We ran LAK on r2SCAN geometries on a Zn atom (bonded to 4 O; 3.85 Å from the defect) at an O vacancy (charge 0; the missing O was bonded to 3 Ga; nearest metals Ga at 1.4 Å, Ga at 1.5 Å, Ga at 2.8 Å, Ga at 3.4 Å and Ga at 3.6 Å) in amorphous Ga-Zn oxide (Ga:Zn = 2:1) (remark: such values missed their lab check; a learned potential made the glass; includes a lasting rearrangement of the glass) and found that its nuclear quadrupole coupling constant C_Q of ⁶⁷Zn is 13.4 MHz.

When an O atom (bonded to 1 In, 1 Ga and 1 Zn; to 2 In, 1 Ga and 1 Zn without the defect; 2.38 Å from the defect) at an O vacancy (charge +2; the missing O was bonded to 2 In and 1 Zn; nearest metals In at 2.3 Å, Zn at 2.6 Å, Zn at 2.8 Å, In at 2.9 Å and Zn at 3.2 Å) in amorphous mixed oxide of indium, gallium and zinc in the atomic proportions 2:1:2 is calculated with LAK on r2SCAN geometries (remark: such values missed their lab check; a learned potential made the glass), the C_Q(¹⁷O) is 3.94 MHz.

When the polar Pca2₁ phase of Hf0.75Zr0.25O2 with 6.25 cat.% Sr and compensating vacancies on 3.12% of O sites (stress-free, one quasi-random Hf23Zr7Sr2O62 cell, uniform polarization reversal through the tetragonal structure) is calculated with r2SCAN+rVV10 (remark: the tetragonal structure is distorted), the saddle-point volume per cation site is 33.97 Å^3 and the computed band-gap energy (at the transition state) is 4.07 eV.

We ran DFT-HSE06 on a palladium dopant on a zirconium site in monoclinic ZrO2 (charge -3, spin 1/2, about C1 symmetry, nucleus: Pd with 4 O at 2.09 to 2.26 Å, part of the defect and with the most spin) (remark: transition-metal guests' couplings missed their lab check; the orbital term is left out, and may be large) and found that its smallest-magnitude principal value of the ¹⁰⁵Pd hyperfine tensor is 93.4 MHz, its intermediate-magnitude principal value of the ¹⁰⁵Pd hyperfine tensor is 101 MHz, its largest-magnitude principal value of the ¹⁰⁵Pd hyperfine tensor is 229 MHz and its core-polarization contribution to the ¹⁰⁵Pd Fermi-contact hyperfine term is 27.4 MHz.